{"compound": "orthorhombic YIrAl", "space_group": "Imma, #74", "system": "Zn_Al, 12.5% Zn", "method": "PBE", "average DOS within approximately ±0.4 eV of the Fermi level [states/eV per atom]": 0.623}
{"compound": "SrCuSb", "space_group": "P63/mmc", "system": "neutral Sr vacancy, 24-atom cell", "method": "r2SCAN", "average DOS within approximately ±0.4 eV of the Fermi level [states/eV per atom]": 0.295}
{"compound": "trigonal HfNbAlC", "space_group": "P-3m1, #164", "method": "LDA", "average DOS within approximately ±0.4 eV of the Fermi level [states/eV per atom]": 0.350}
{"compound": "trigonal VNbSe2S2", "space_group": "P3m1, #156", "system": "As_Se (next to 3 Nb), 1 in 8", "method": "vdW-DF-cx", "average DOS within approximately ±0.4 eV of the Fermi level [states/eV per atom]": 0.612, "spin polarization near the Fermi level [%]": 14.19, "maximum atom-resolved spin moment [μB]": 0.798}
{"compound": "hexagonal VNbC2", "space_group": "P-6m2, #187", "method": "PBEsol", "average DOS within approximately ±0.4 eV of the Fermi level [states/eV per atom]": 0.793, "spin polarization near the Fermi level [%]": 1.40, "maximum atom-resolved spin moment [μB]": 0.302}
{"compound": "orthorhombic Si5C", "space_group": "Imm2, #44", "method": "PBE", "average DOS within approximately ±0.4 eV of the Fermi level [states/eV per atom]": 0.082}
{"compound": "rhombohedral ZrNb3C4", "space_group": "R-3m, #166", "method": "PBEsol", "average DOS within approximately ±0.4 eV of the Fermi level [states/eV per atom]": 0.329}
{"compound": "MoSi2-type Hf2Cu", "space_group": "I4/mmm, #139", "system": "Sc_Hf, 1 in 18", "method": "PBE", "average DOS within approximately ±0.4 eV of the Fermi level [states/eV per atom]": 0.605}
{"compound": "tetragonal TiNbCo6", "space_group": "P4/mmm, #123", "method": "PW91", "average DOS within approximately ±0.4 eV of the Fermi level [states/eV per atom]": 1.146}
{"compound": "FeAg3", "space_group": "Pm-3m", "method": "r2SCAN", "remark": "not the ground state", "average DOS within approximately ±0.4 eV of the Fermi level [states/eV per atom]": 0.953, "spin polarization near the Fermi level [%]": -71.94, "maximum atom-resolved spin moment [μB]": 3.091}
{"compound": "orthorhombic ordered Zr0.5Ti0.5Si2", "space_group": "Amm2, #38", "system": "Hf_Ti, 1 in 5", "method": "r2SCAN", "average DOS within approximately ±0.4 eV of the Fermi level [states/eV per atom]": 0.248}
{"compound": "trigonal Pt3TeSe5", "space_group": "P31m, #157", "method": "PBE", "average DOS within approximately ±0.4 eV of the Fermi level [states/eV per atom]": 0.297}